DFT results

Crystal	Space group	Case	Method	Remark	Result
gas-phase dissociative attachment (e + LaBr2(NH2) → NH2 + LaBr2⁻)	-	-	B2GP-PLYP-D3(BJ)//ωB97X-D3(BJ)	not checked against measurements	thermochemical threshold at 0 K 2.75 eV
CH2CCHCCH adsorbed on Al-terminated RuAl(100)	-	-	optB88-vdW//rev-vdW-DF2	the same calculation in rev-vdW-DF2 missed its lab check	adsorption energy (negative values indicate binding) -2.90 eV; formation energy w.r.t. CH4(g) + H2(g) 6.34 eV
a-InGaZnO4 (low density, 5.24 g/cc)	-	O atom (bonded to 2 In and 1 Zn; 2.73 Å from the defect) at interstitial H (charge -1; as H on metal; nearest metals Zn at 1.6 Å, Zn at 2.6 Å, Ga at 2.7 Å, Zn at 3.1 Å and In at 3.1 Å)	LAK on r²SCAN geometries	such values missed their lab check; a learned potential made the glass; usually not the lowest form at this charge	¹⁷O NMR quadrupolar coupling parameter C_Q 5.13 MHz
Rb–Hf pair (neutral atoms, isolated)	-	lowest state found, E(AB) − E(A) − E(B)	scalar-relativistic LDA	not checked against measurements	V(r = 0.35 Å) 9047.1 eV; V(r = 0.4 Å) 6180.0 eV; V(r = 0.45 Å) 4357.6 eV; V(r = 0.5 Å) 3123.8 eV; V(r = 0.6 Å) 1632.8 eV; V(r = 0.7 Å) 916.1 eV
the aqueous cleavage of the Si-Ge bond of SiH2(OH)-Ge(SiH3)3 (a cluster model of SiGe) by water	-	3 further explicit waters, in pure water, associative path	ωB97M-V/SMD//B3LYP-D4	this method missed its lab check; ωB97M-V's barriers for Ge and SiGe are far above those from measured etch rates	gas-phase electronic contribution to the activation free energy at 25 °C 93.2 kJ mol⁻¹; continuum solvation contribution to the Gibbs energy of activation at 25 °C -75.3 kJ mol⁻¹; ΔZPVE term in ΔG‡ (25 °C) -2.2 kJ mol⁻¹; ΔH‡_thermal (25 °C, excl. ZPE) -0.3 kJ mol⁻¹; ΔG‡ − ΔH‡ at 25 °C (entropic term, −TΔS‡) 39.8 kJ mol⁻¹
wz-Ga0.75Sc0.25N with a cation-site B concentration of 4.17%	-	zero external stress, random alloy modelled by one Ga34Sc12B2N48 SQS	r2SCAN meta-GGA	the same calculation in r2SCAN+rVV10 missed its lab check	basal-plane high-frequency permittivity ε∞,11, 3 ∥ c 5.71; high-frequency dielectric constant parallel to the c axis 5.89
3-layer stack of WSi2N4 in AbBcBbA BcCaCcB CaAbAaC stacking	-	stacking order: bottom → top, anions: uppercase	r²SCAN+rVV10	-	cell parameter a (kept at the isolated-layer value) 2.895 Å
methylated a-SiO2 representing SiOCH, with surface densities of 2.8 nm⁻² for Si-CH3 and 1.4 nm⁻² for OH	-	reaction Ru(tmm)(CO)3 → Ru(tmm)(CO)2* + CO (Ru(tmm)(CO)3 = tricarbonyl(trimethylenemethane)ruthenium) at a full inhibitor layer of methanesulfonic acid (bound by MeSO3H + OH* → CH3SO3* + H2O; 0.7 per nm²), lateral cell area 1.45 nm², under 10 Pa of gas	transition-state theory on r²SCAN+rVV10	not checked against measurements; one patch of a glass that a learned potential made; the slab may have a lower form; with estimated vibrations	log10 k_des (k_des in s⁻¹) for the gaseous product at 250 °C 12.2; log10 of the reactive sticking probability at 250 °C -18.3
clean bixbyite In2O3(111)	-	reaction In(CF3COO)* + CF3COOH(g) → In(CF3COO)2* + H* (on O) at a top In atom (originally bonded to 5 O), simulation cell with a 1.78 nm² cross-section parallel to the surface	r²SCAN+rVV10	not checked against measurements; a state may be metastable	reaction energy of the ligand's uptake -1.16 eV
e + SiClI3 → I + SiClI2+ + 2e (dissociative ionization, gas phase)	-	-	B2GP-PLYP-D3(BJ)//ωB97X-D3(BJ)	not checked against measurements	thermochemical threshold at 0 K 10.23 eV
amorphous In-Ga-O with In:Ga = 3:1	-	In atom (neighbours O at 2.07, 2.14, 2.23, 2.25 and 2.30 Å; H at 1.77 Å; nearest metal In at 3.00 Å; 1.77 Å from the defect) at interstitial H (charge -1; as H on metal; nearest metals In at 1.8 Å, In at 2.2 Å, In at 2.5 Å, In at 3.0 Å and In at 3.1 Å)	LAK ΔSCF on r²SCAN geometries	not checked against measurements; a learned potential made the glass; usually not the lowest form at this charge; without the cell's charged background, about 0.2 eV higher per unit of positive charge	In 3d chemical shift in binding energy, referenced to the average of all In sites in the defect-free film -0.55 eV
(0001)-oriented β-Si3N4 covered by NH2 and NH species at respective areal densities of 6.0 and 6.0 per nm²	-	etch step (*N)2(*NH)SiF + HF(g) → (*N)2SiF2···*NH2 (HF adding across the Si-N back bond (to *NH); biaxially strained by +4%), computational cell spanning 1.62 nm² in the surface plane	r²SCAN+rVV10	-	Si-F distance at the transition state (a bond that the reaction forms) 2.27 Å; N-H distance at the transition state (a bond that the reaction forms) 1.04 Å; fluorine–hydrogen separation in the transition state for the bond that breaks 1.60 Å; lower limit for the imaginary reaction-coordinate frequency of the activated complex 254 1/cm
the gas-phase reaction BH2I → BH2 + I	-	-	CCSD(T)//PBE0-D3(BJ)	not checked against measurements	bond dissociation enthalpy, ΔH_298 359.8 kJ mol⁻¹
gaseous Sn(NH2)4⁺	-	doublet, cation of: tetraamidotin	ωB97X-D3(BJ)	-	Hirshfeld charge on Sn 0.82 e; q_min (Hirshfeld, one amido ligand) -0.06 e; most positive Hirshfeld fragment charge of an amido ligand 0.36 e; Hirshfeld spin on Sn 0.03; lowest Hirshfeld group spin population among the amido ligands 0.02; highest net Hirshfeld spin carried by any one amido (NH2) ligand 0.95
an intermediate of the gas-phase oxidative addition Rh(CH2CHCH2)(CO)2 + H2 → RhH2(CH2CHCH2)(CO)2	-	singlet, with both the old and the new bonds	PW6B95-D3(BJ)//ωB97X-D3(BJ)	not checked against measurements	ΔH(298 K) relative to separated reactants 53.8 kJ mol⁻¹
Li–Ta pair (neutral atoms, isolated)	-	lowest state found, E(AB) − E(A) − E(B)	scalar-relativistic MP2	not checked against measurements	V(r = 0.125 Å) 9206.3 eV; V(r = 0.15 Å) 6572.5 eV; V(r = 0.2 Å) 3632.4 eV; V(r = 0.25 Å) 2196.2 eV; V(r = 0.3 Å) 1428.2 eV; V(r = 0.35 Å) 975.4 eV
zinc-blende InP	F-43m, No. 216	missing P atom, charge 0, spin 1/2, about D2d symmetry, nucleus: P with 4 In at 2.56 Å, 6.54 Å from the atom with the most spin, mean of 8 alike	r²SCAN on HSE06 geometries	this charge is never the stable one; a mean over unlike nuclei or directions	integrated spin magnetization in the atom's Voronoi volume 0.008 electrons
HfO2/SiO2 on Si(001)	-	Si atom (bonded to 1 O at 1.64 Å and 3 Si at 2.43 to 2.56 Å; 1.5 Å from the defect's centre; 0.1 Å into the Si from the Si/SiO2 interface at the channel's lower face) at an O vacancy (charge 0; 1.3 Å into the amorphous SiO2 from the Si/SiO2 interface at the channel's lower face) in a stack	r²SCAN ΔSCF on HSE06 geometries	atoms' shifts narrowly missed their lab check; one small model of the interface; the frozen core made Si's shifts 12% too large in test molecules	ΔBE (Si 2p, same atom, with defect minus without) -0.60 eV
amorphous phase of In-Ga-Zn-O with 1:4:1 cation stoichiometry	-	Zn atom (bonded to 4 O; 2.53 Å from the defect) at interstitial H (charge -1; as a hydroxyl; nearest metals Ga at 2.4 Å, Zn at 2.5 Å, Zn at 2.5 Å, Ga at 2.8 Å and In at 3.0 Å)	r2SCAN meta-GGA	such values missed their lab check; a learned potential made the glass; it may ionize in a larger cell; metals trap two of the electrons, and in HSE06 such forms are almost never as stable as charge +1	⁶⁷Zn NQCC (C_Q) 39.6 MHz; EFG asymmetry parameter η 0.51
gaseous Ni(CO)2(CNMe)	-	name: dicarbonyl(methyl isocyanide)nickel	binary-encounter-Bethe (BEB) theory on Hartree-Fock orbitals with an ωB97M-V threshold	not checked against measurements; its ionization threshold is unsure; Hartree-Fock's electronic state may differ from DFT's	Maxwellian EII rate coefficient at kT_e = 2 eV 3.8e-16 m³/s; Maxwellian EII rate coefficient at kT_e = 3 eV 2.3e-15 m³/s; Maxwellian EII rate coefficient at kT_e = 5 eV 1.4e-14 m³/s; Maxwellian EII rate coefficient at kT_e = 10 eV 7.8e-14 m³/s
amorphous Ga-Zn oxide (Ga:Zn = 2:1)	-	O atom (neighbours Ga at 1.90 Å (which has 4 O), Zn at 1.98 Å (4 O), Zn at 2.05 Å (4 O), Zn at 2.10 Å (4 O); 1.75 Å from the defect) at an O vacancy (charge +2; the missing O was bonded to 2 Ga and 2 Zn; nearest metals Ga at 1.8 Å, Zn at 2.3 Å, Zn at 2.6 Å, Ga at 2.6 Å and Zn at 3.0 Å)	HSE06 on r²SCAN geometries	such values missed their lab check; a learned potential made the glass; includes a lasting rearrangement of the glass	¹⁷O NMR quadrupolar coupling parameter C_Q -5.93 MHz; EFG asymmetry parameter η 0.69
MgAu2Ga	P63/mmc, No. 194	-	r2SCAN meta-GGA	not checked against measurements	EPC constant λ 0.309; transport electron-phonon coupling constant λtr along a 0.315; λtr along the c axis 0.310; ω_log 10.4 meV
amorphous phase of In-Ga-Zn-O with 1:3:2 cation stoichiometry	-	Ga atom (bonded to 4 O; 3.45 Å from the defect) at an O vacancy holding two H (charge +2; as one H on metal and a hydroxyl; the missing O was bonded to 1 In, 1 Ga and 2 Zn; nearest metals Ga at 1.7 Å, Zn at 2.1 Å, Zn at 2.3 Å, In at 2.8 Å and Ga at 3.5 Å)	r2SCAN meta-GGA	such values missed their lab check; a learned potential made the glass	quadrupole interaction constant C_Q of the ⁷¹Ga nucleus 18.6 MHz; EFG asymmetry parameter η 0.33
stack of α-In2Se3 (fourfold side up), α-In2Se3 (fourfold side down) and α-In2Se3 (fourfold side down) (bottom to top) in AcBbA BaAcB AbBcA stacking	-	stacking order: bottom → top, anions: uppercase	DFT-LDA	not checked against measurements	cell parameter a (kept at the isolated-layer value) 3.982 Å